First-principles data

Compound; Case; Theory; Remark; Result
NH₂/NH-terminated β-Si₃N₄(0001) (6.0 NH₂ nm⁻², 6.0 NH nm⁻²); band of the symmetric N-H stretch of weakly hydrogen-bonded NH2 bonded to Si (one mode per cell) at the reacting site after the step Ru(chd)(CO)3 → Ru(chd)(CO)2* + CO (chd = 1,3-cyclohexadiene), 1.5 nm² per periodic cell; PBEsol; "not checked against measurements; the product may have lower forms"; surface-normal component of the infrared intensity per cell 0.1 km/mol
hydroxylated α-Al₂O₃(0001) with a bridging OH density of 15.3 nm⁻²; "band of the bend of OH bonded to two Al and Ti (mixed with the bend of OH bonded to two Al; the highest in wavenumber of 4 such; one mode per cell) at the reacting site after the step O-SiMe3* + TiCl4 → O-TiCl3* + SiMe3Cl (earlier: SiMe3(NMe2) binds at O-H and loses NMe2 as HNMe2), 1.4 nm² per periodic cell"; PBEsol; "not checked against measurements; the product may have lower forms; rough, from few k-points"; total in-plane IR intensity per cell (both components added) 300 km/mol
(101) surface of α-cristobalite SiO₂ with 4.9 Q³ silanols/nm²; "band of the skeletal bend at C bonded to three C and Ru (2 modes per cell) at the reacting site before the step O-Ru(EtCp)* + N2H4 → O-Ru(NHNH2)* + EtCpH (earlier: Ru(EtCp)(dmpd) binds at O-H and loses dmpd as Hdmpd; dmpd = 2,4-dimethylpentadienyl), 1.6 nm² per periodic cell"; PBEsol; "not checked against measurements; another conformer than in r2SCAN+rVV10; rough, from few k-points"; total in-plane IR intensity per cell (both components added) 5.3 km/mol
GaN(0001), with three Cl for every four top Ga atoms; band of the Ga-Cl stretch of Cl bonded to Ga (3 modes per cell), 1.0 nm² per periodic cell; PBEsol; "not checked against measurements; the slab has an unscreened polarization field; less sure, as it couples to atoms that were held"; surface-normal component of the infrared intensity per cell 37 km/mol
H-passivated Si(001)-2×1; band of the scissor of BH2 bonded to two Ge (one mode per cell) at the reacting site after the step BH3(g) + H* → BH2* + H2(g) (at a surface Ge atom next to Ge), 2.4 nm² per periodic cell; rev-vdW-DF2; "not checked against measurements; the product may have lower forms"; surface-normal component of the infrared intensity per cell 10 km/mol
OH-terminated amorphous HfO₂ (6.7 OH nm⁻²); "band of the O-H stretch of weakly hydrogen-bonded OH bonded to two Hf (the higher in wavenumber of 2 such; 2 modes per cell) at the reacting site after the step O-H* + HfCl4 → O-HfCl3* + HCl, 1.2 nm² per periodic cell"; PBEsol; "not checked against measurements; one small patch, and a learned potential made the glass; the product may have lower forms; rough, from few k-points"; total in-plane IR intensity per cell (both components added) 430 km/mol
OH-terminated amorphous InGaZnO₄ (6.9 OH nm⁻²); band of the O-H stretch of OH bonded to Ga and In (one mode per cell) at the reacting site after the step O-H* + O-SiH2(NEt2)* → (O)2SiH2* + HNEt2 (earlier: SiH2(NEt2)2 binds at O-H and loses NEt2 as HNEt2), 1.2 nm² per periodic cell; PBEsol; "not checked against measurements; one small patch, and a learned potential made the glass; the product may have lower forms; rough, from few k-points"; total in-plane IR intensity per cell (both components added) 45 km/mol
bare Rh(111); band of the antisymmetric C-H stretch of CH3 bonded to two Rh (one mode per cell) at the reacting site after the step AlMe3 → AlMe2* + Me*, 1.0 nm² cell; rev-vdW-DF2; "not checked against measurements; the product may have lower forms"; surface-normal component of the infrared intensity per cell 0.1 km/mol
Ir(111), with a quarter layer of O in fcc hollows (2×2); "band of the C-H stretch of CH bonded to two C and Ir (the lower in wavenumber of 2 such; one mode per cell) at the reacting site after the step RuCp2 → Ru(C5H5)* + C5H5*, 1.0 nm² cell"; rev-vdW-DF2; "not checked against measurements; the product may have lower forms"; surface-normal component of the infrared intensity per cell 0.3 km/mol
clean Ru(0001) surface; band of the symmetric Ru-F stretch of F bonded to three Ru (3 modes per cell) at the reacting site after the step WF4* → WF3* + F* (earlier: WF6 dissociates at its bond to F, then the fragment gives F to the face), 1.0 nm² per periodic cell; rev-vdW-DF2; "not checked against measurements; the product may have lower forms"; surface-normal component of the infrared intensity per cell 14 km/mol
clean Mo(110) surface; "band of the C-O stretch of O bonded to C and two Mo (the 2nd highest in wavenumber of 3 such; one mode per cell) at the reacting site after the step Ru(dmbd)(CO)3 → Ru(dmbd)(CO)2* + CO* (dmbd = 2,3-dimethylbutadiene), 1.1 nm² per periodic cell"; PBEsol; "not checked against measurements; the product may have lower forms"; surface-normal component of the infrared intensity per cell 3.8 km/mol
GaAs(110) with OH and H coadsorbed one per site on all first-layer Ga and As atoms respectively; band of the bend of OH bonded to Ga (4 modes per cell) at the reacting site before the step O-H* + SiMe3(NMe2) → O-SiMe3* + HNMe2, 1.4 nm² per periodic cell; PBEsol; not checked against measurements; surface-normal component of the infrared intensity per cell 73 km/mol
H-terminated Si₀.₅Ge₀.₅(100)-(2×1) (one H per dimer atom); band of the Si-H stretch of SiH bonded to three Ge (one mode per cell) at the reacting site before the step Si-H* + Hf(NEtMe)4 → Si-Hf(NEtMe)3* + HNEtMe, 1.2 nm² per periodic cell; r2SCAN+rVV10; "not checked against measurements; one random arrangement of the alloy"; surface-normal component of the infrared intensity per cell 20 km/mol
hydroxylated h-La₂O₃(0001) slab carrying 10.0 OH groups per nm²; "band of the O-H stretch of weakly hydrogen-bonded OH bonded to three La (the lower in wavenumber of 2 such; one mode per cell) at the reacting site after the step O-H* + HfCl4 → O-HfCl3* + HCl, 1.2 nm² per periodic cell"; rev-vdW-DF2; "not checked against measurements; one of several forms of this termination; the product may have lower forms"; surface-normal component of the infrared intensity per cell 27 km/mol
clean W(110) surface; band of the C-O stretch of O bonded to C and two W (one mode per cell) at the reacting site after the step Ru(dmbd)(CO)3 → Ru(dmbd)(CO)2* + CO* (dmbd = 2,3-dimethylbutadiene), 1.1 nm² per periodic cell; rev-vdW-DF2; "not checked against measurements; the product may have lower forms"; surface-normal component of the infrared intensity per cell 3.7 km/mol
clean Cu(111) surface; band of the antisymmetric C-H stretch of CH3 bonded to N (2 modes per cell) at the reacting site after the step SiMe3(NMe2) → SiMe3* + NMe2*, 0.9 nm² per periodic cell; rev-vdW-DF2; "not checked against measurements; the product may have lower forms"; surface-normal component of the infrared intensity per cell 5.0 km/mol
bare (010)-oriented β-Ga₂O₃ surface; band of the umbrella of CH3 bonded to Si (3 modes per cell) at the reacting site after the step SiMe3(NMe2) → SiMe3* + NMe2*, 1.4 nm² per periodic cell; PBEsol; "not checked against measurements; the product may have lower forms; rough, from few k-points"; total in-plane IR intensity per cell (both components added) 93 km/mol
AlN(10-10), with one OH on each top Al and one H on each top N; "band of the rock of CH3 bonded to Si (mixed with the bend of OH bonded to Al; the higher in wavenumber of 2 such; 4 modes per cell) at the reacting site after the step O-H* + SiMe3(NMe2) → O-SiMe3* + HNMe2, 0.9 nm² cell"; PBEsol; "not checked against measurements; the product may have lower forms"; surface-normal component of the infrared intensity per cell 42 km/mol
hydroxylated m-ZrO₂(1̄11) with 4.5 bridging OH/nm²; "band of the torsion of OH bonded to Zr (mixed with the bend of OH bonded to Hf and Zr; one mode per cell) at the reacting site after the step O-HfCl3* + H2O → O-HfCl2(OH)* + HCl (earlier: HfCl4 binds at O-H and loses Cl as HCl), 1.3 nm² per periodic cell"; rev-vdW-DF2; "not checked against measurements; the product may have lower forms"; surface-normal component of the infrared intensity per cell 0.9 km/mol
otherwise H-covered Ge(001)-2×1; band of the wag of BH2 bonded to two Ge (one mode per cell) at the reacting site after the step B2H6(g) → BH3* + BH3(g) (at the two atoms of one dimer (bare Ge and bare Ge)), 2.6 nm² cell; r2SCAN+rVV10; "not checked against measurements; the product may have lower forms"; surface-normal component of the infrared intensity per cell 2.8 km/mol